First-principles data

* cubic perovskite europium titanate: r2SCAN electron occupation of the 5d subshell per europium atom 0.8, DOS-weighted average of E − E<sub>F</sub> over occupied Eu 5d states -5.35 eV, electron occupation of the 4f subshell per europium atom 6.6, DOS-weighted average of E − E<sub>F</sub> over occupied Eu 4f states -0.15 eV, electron occupation of the 3d subshell per titanium atom 2.0, DOS-weighted average of E − E<sub>F</sub> over occupied Ti 3d states -5.84 eV
* GaCuYLa (F-43m, cubic): r2SCAN electron occupation of the 5d subshell per lanthanum atom 2.4, DOS-weighted average of E − E<sub>F</sub> over occupied La 5d states -2.10 eV, electron occupation of the 4f subshell per lanthanum atom 0.2, DOS-weighted average of E − E<sub>F</sub> over occupied La 4f states -1.28 eV, electron occupation of the 4d subshell per yttrium atom 1.8, DOS-weighted average of E − E<sub>F</sub> over occupied Y 4d states -1.95 eV
* SnCeNa<sub>2</sub>Se<sub>4</sub> (P2/m, monoclinic): r2SCAN+rVV10 electron occupation of the 4p subshell per selenium atom 4.7, DOS-weighted average of E − E<sub>F</sub> over occupied Se 4p states -2.48 eV
* In<sub>3</sub>Pt<sub>12</sub>Nb (P4/mmm, tetragonal): r2SCAN electron occupation of the 4d subshell per niobium atom 4.0, DOS-weighted average of E − E<sub>F</sub> over occupied Nb 4d states -3.95 eV, electron occupation of the 5d subshell per platinum atom 9.0, DOS-weighted average of E − E<sub>F</sub> over occupied Pt 5d states -3.35 eV, electron occupation of the 5s subshell per indium atom 1.2, DOS-weighted average of E − E<sub>F</sub> over occupied In 5s states -6.38 eV